Calculated properties

According to PET-OMAD-S (machine-learned potential), FeCoAl2 [Fm-3m] has an incompressibility of 184 GPa. At the HSE level, ordered MnAl₀.₅In₁.₅ [Fmmm, #69] shows an incompressibility of 46 GPa. According to SevenNet-0 (machine-learned potential), Co4 Nb3 Si4 Ta1 [P4̄3m, #215] has an incompressibility of 204 GPa. According to MACE-MPA-0 (machine-learned potential), ordered Mg₀.₈Zn₀.₂Se [R3̄m, #166] has an incompressibility of 63 GPa. According to DFT-LDA, Ga1 I4 Li2 Na1 [I4/mmm, #139] has an incompressibility of 24 GPa. According to GGA-PBEsol, TiCuGe [P4/nmm] has an incompressibility of 151 GPa. At the PET-OMAD-S (machine-learned potential) level, InAl2P2Sb [P3m1] shows an incompressibility of 64 GPa. According to HSE06+D3(BJ), S4 Te2 Ti3 [P3m1, #156] has an incompressibility of 46 GPa. At the PET-OMat-S (machine-learned potential) level, Li1 Mg1 Sb1 [P6₃mc, #186] shows an incompressibility of 30 GPa. According to SevenNet-0 (machine-learned potential), Na3 Se4 Ta1 [I4̄2m, #121] has an incompressibility of 15 GPa. According to GGA-PBEsol, N6 Nb1 Ti4 Zr1 [P3m1, #156] has an incompressibility of 297 GPa. At the GGA-PBEsol level, Hg3 S1 Te4 Zn2 [Cm, #8] shows an incompressibility of 47 GPa. At the SevenNet-l3i5 (machine-learned potential) level, Cs1 H2 Pt1 Rb1 [R3m, #160] (remark: doubtful: it relaxed to a cell whose proportions differ from the given one's by over 8%) shows an incompressibility of 13 GPa. At the r²SCAN level, Ru3CdSiGe [I4/mmm] shows an incompressibility of 201 GPa. At the PET-MAD-S 1.6 (machine-learned potential) level, Ba1 Bi1 F1 Sr1 [P4/nmm, #129] shows an incompressibility of 29 GPa. According to r²SCAN, Al1 Mg4 [Immm, #71] has an incompressibility of 46 GPa. At the GGA-PBEsol level, Ba1 Mg1 Se2 [R3m, #160] shows an incompressibility of 49 GPa. At the SevenNet-0 (machine-learned potential) level, Ag2 As5 Ge2 P1 Si2 [P1, #1] (remark: doubtful: it relaxed to a cell whose proportions differ from the given one's by over 8%) shows an incompressibility of 57 GPa. At the PET-MAD-S 1.6 (machine-learned potential) level, As2 Cu1 Ga3 Se2 [P4̄m2, #115] shows an incompressibility of 63 GPa. According to PET-OMat-S (machine-learned potential), Ag1 Al1 Cu2 [Pmm2, #25] has an incompressibility of 114 GPa. At the DFT-LDA level, Bi1 Cu1 O2 [P6₃/mmc, #194] shows an incompressibility of 116 GPa. At the SevenNet-0 (machine-learned potential) level, F4 Gd1 O4 Y3 [Cm, #8] shows an incompressibility of 122 GPa. According to GGA-PBEsol, Cu1 Fe1 Sb1 [P4/nmm, #129] has an incompressibility of 116 GPa. At the r²SCAN level, Cd4 Se1 Sn2 Te5 [P3m1, #156] shows an incompressibility of 52 GPa. At the MACE-MPA-0 (machine-learned potential) level, Ge1 Ta1 V1 [Imma, #74] shows an incompressibility of 197 GPa. At the PET-MAD-S 1.6 (machine-learned potential) level, VAu3Cu2 [P4/mmm] (remark: not the ground state) shows an incompressibility of 150 GPa. According to GGA-PBEsol, Ge6 Hf1 Ta1 Ti1 [P2, #3] has an incompressibility of 141 GPa. According to GGA-PBEsol, Al1 Au1 Cs2 H6 [Cm, #8] has an incompressibility of 10 GPa. According to GGA-PBEsol, Mg2Y3Sn [P-3m1] has an incompressibility of 54 GPa. According to SevenNet-l3i5 (machine-learned potential), scandium tantalate [I4̄m2, #119] has an incompressibility of 173 GPa. According to HSE, La2ScZn [P4mm] (remark: doubtful: it relaxed to a cell whose proportions differ from the given one's by over 8%) has an incompressibility of 37 GPa. At the GGA-PBEsol level, Ir3 Y2 Zn1 [R3̄m, #166] shows an incompressibility of 178 GPa.